PBEsol predicts that α-manganese(II) telluride [#194] (remark: doubtful) has an electronic DOS in a window of about ±0.2 eV centered on the Fermi energy of 0.197 states/eV per atom.

PBEsol gives rock salt titanium mononitride an elastic stiffness coefficient c44 of 167.2 GPa. Experimentally, it has a C44 of 163 GPa (cubic).

PBEsol predicts that Cd5S3Se2 [#160] ([0001] axis strained uniaxially by +0.75%) has a volume per atom of 26.2 Å³ per atom.

r2SCAN gives RbNaLi2O2 [#31] ([001] axis strained uniaxially by -1.2%) an electron band mass of 0.49 m₀.

PBEsol gives Ag3Cu2NiSb2 [#38] a computed energy gap of 0.00 eV.

PBEsol gives Ge2N2O [#36] a computed lowest direct band-gap energy E_dir of 2.849 eV.

r2SCAN predicts that Ta2Nb3N5 [#166] has a ΔE_f of -1.06 eV atom⁻¹.

SevenNet-0 (machine-learned potential) gives LiNiF4 [#65] a volume per atom of 10.7 Å³ per atom.

r2SCAN gives HfSiC2 [#156] a bulk modulus of 174 GPa.

r2SCAN predicts that NaLiNi2F7 [C2/m] has a maximum site-projected spin moment of 2.110 μB.

PBE predicts that silicon dioxide (SiO2) [#46] (+1.5% (100) biaxial strain) has an electron band mass of 1.83 m₀. When SiO2 (amorphous) is measured, the electron mass is 0.5 m_e (film, tunnelling effective mass, thermally grown thin oxide, Fowler-Nordheim tunnelling).

PBE gives Hf4PdCd [#12] a length of lattice vector a of 12.26 angstrom, a lattice constant b of 3.243 angstrom, a unit-cell edge length c of 6.501 angstrom, a density of 12.41 g/cm³, a mean distance to the closest neighbouring atom of 2.978 angstrom and a β (conventional cell) of 105.0 °.